DFT results

one-shot HSE06 on r2SCAN+rVV10 orbitals and geometries predicts that a t-HfO2 (110) slab in vacuum (P42/nmc, 6 cation layers) (indexed with a = 3.6 Å, b = 3.6 Å, c = 5.2 Å, 1 × (3 O → 2 N) per face per 26 Å² cell) (remark: not checked against measurements; it may have no barrier to the lower form; only metastable) has a surface energy σ (mean of both faces, relative to the crystal and free NH3 and H2O at 0 K) of 4.50 J/m^2 and an E_rel w.r.t. bulk monoclinic P21/c, NH3(g) and H2O(g) at 0 K of 1373.2 meV per cation.

scalar-relativistic PBE0 predicts that a two-atom system of uncharged Ru and Ag in free space (lowest state found, impact parameter b = 0, vs. Ecm) (remark: not checked against measurements) has an apsis of the collision at 1 eV of 2.031 Å, an apsis of the collision at 3 eV of 1.908 Å, an apsis of the collision at 10 eV of 1.692 Å, an apsis of the collision at 30 eV of 1.442 Å, an apsis of the collision at 100 eV of 1.163 Å and an apsis of the collision at 300 eV of 0.923 Å.

r2SCAN meta-GGA predicts that an O atom (bonded to 1 Ga and 3 Zn; 3.25 Å from the defect) at interstitial H (charge +1; as a hydroxyl; nearest metals Zn at 2.2 Å, Ga at 2.4 Å, Zn at 2.6 Å, Zn at 2.7 Å and In at 2.7 Å) in amorphous InGaZnO4 (cooled at 270 K/ps) (remark: not checked against measurements; a learned potential made the glass; without the cell's charged background, about 0.2 eV higher per unit of positive charge; with the core hole its sign may differ) has an O 1s BE shift (initial state only) vs. mean O BE of the defect-free film of 0.28 eV and an O 1s binding energy shift in the initial-state approximation, relative to the same atom without the defect of 0.10 eV.

rev-vdW-DF2 predicts that SiF2CH3 adsorbed on the Ru(0001) surface has a nearest surface Ru distance from adsorbate Si of 2.37 Å, a C–H bond length in the adsorbate of 1.10 Å, a C–Si bond length in the adsorbate of 1.86 Å and a Si–F bond length in the adsorbate of 1.67 Å.

r2SCAN+rVV10 gives initially bare Si0.5Ge0.5(100), with buckled dimers (p(2×2)), after adsorbing 0.8 HCl per nm² (surface unit cell of 1.23 nm²) (remark: one random arrangement of the alloy) an initial mean Bader charge of surface Si later bonded to 1 added Cl of 0.21 e, a mean Bader charge of surface Si bonded to 1 added Cl, after modification of 0.93 e, an avg. Si-Ge back bond length, surface before modification, intact bonds, surface Si with 1 added Cl of 2.392 Å and a mean Si–Ge back-bond length after modification, intact back bonds of surface Si bonded to 1 added Cl of 2.414 Å.

optB88-vdW//rev-vdW-DF2 predicts that the reaction Al(CH3CH(CH2)CH3)3Br* → Al(CH3CH(CH2)CH3)3* + Br* on Al-terminated γ-TiAl(110) (remark: the same calculation in rev-vdW-DF2 missed its lab check; only an estimate, as no saddle converged) has a reaction barrier measured from the adsorbed reactant of 0.37 eV.

LAK predicts that B2 Co3 Zr1 in P6/mmm, No. 191 (remark: not checked against measurements; the lattice has imaginary phonons at 295 K in one or more functionals) has an AFS (sum of spin-up and spin-down) of 27.0 Å⁻², an average Fermi velocity of 4.77 ×10⁵ m/s and a density of states at the Fermi level of 0.466 states/(eV atom).

r2SCAN meta-GGA predicts that a Ga atom (bonded to 4 O; 3.23 Å from the defect) at interstitial H (charge -1; as a hydroxyl; nearest metals Zn at 2.4 Å, Zn at 2.5 Å, In at 2.6 Å, In at 2.8 Å and In at 3.0 Å) in amorphous InGaZnO_x (In/Ga/Zn molar ratio 2/1/1) (remark: such values missed their lab check; a learned potential made the glass; metals trap two of the electrons, and in HSE06 such forms are almost never as stable as charge +1) has a nuclear quadrupole coupling constant C_Q of ⁷¹Ga of 18.2 MHz and a quadrupolar asymmetry parameter ηQ of 0.19.

r2SCAN meta-GGA gives a vacant Al site (Va_Al) in Al3 Sc1 in Pm-3m, No. 221 an Ω_rel (supercell size: 216 sites) of -0.9 Å³ and a shortest vacancy–Al distance of 2.86 Å.

transition-state theory on optB88-vdW//r2SCAN+rVV10 (no better than guessing on published processes) gives the initial uptake of bis(2,4-dimethylpentadienyl)ruthenium with no inhibitor on bare Ru(0001) versus AlN(0001), with NH2 on three in four of the top Al atoms and NH3 on the rest (precursor at 10 Pa) (remark: r2SCAN+rVV10 missed its lab check on sticking probabilities; first steps on ideal surfaces, not a film's selectivity; this approach missed its lab check on selectivity; uptake on AlN is rough; uptake on Ru(0001) may be too high) an orders of magnitude by which uptake on Ru(0001) is faster than on AlN at 150 °C of 25.1, an orders of magnitude by which uptake on Ru(0001) is faster than on AlN at 250 °C of 21.2 and an orders of magnitude by which uptake on Ru(0001) is faster than on AlN at 350 °C of 18.6.

r2SCAN+rVV10 gives a short-circuited SrRuO3/PbTiO3/SrRuO3 (001) capacitor with a tetragonal P4mm film and SrO-terminated electrodes (9 cation planes thick, ending in TiO2, cubic perovskite SrRuO3 strained to fit the film, abrupt single-domain model, polarity named as it started, at the interface that the polarization points away from) (remark: not checked against measurements; the film lost most of its polarization as it relaxed) an interlayer spacing between the last cation layer of the film and the first electrode layer of 1.93 Å, a rumpling of the electrode's first atomic plane of 0.00 Å, an areal Bader charge density of the nearer half of the electrode of 1.20 e/nm², an average net charge on the film's outermost oxygen atoms from Bader analysis of -1.29 e and a maximum protrusion of film oxygen beyond the film's outermost cations of 0.02 Å.

ωB97M-V/C-PCM//B3LYP-D4 gives the aqueous cleavage of the Si-O bond of SiF3-OSO2OH (a cluster model of SiO2 in sulfuric acid) by H3PO4 (microsolvated by 3 extra waters, 1 mol/L etchant, associative route) (remark: this method missed its lab check) a relative free energy of the product complex (PC) at 25 °C, with the sum of the isolated reactants set to zero of -22.4 kJ/mol.